Computed values

Cu3PSe4 (space group Pmn21) was studied in r2SCAN meta-GGA, where its density equals 5.47 g/cm³, its energy above competing phases equals -24 meV/atom and its cohesive energy equals 3.35 eV/atom.

HgKCsSe₂ (space group Pmc2₁) was studied in r2SCAN+rVV10, where its density equals 4.99 g/cm³ and its cohesive energy equals 2.58 eV/atom.